According to AM05, VIrO4 (vanadium iridium oxide) (Cmmm, No. 65) has a calculated energy band gap of 0.00 eV.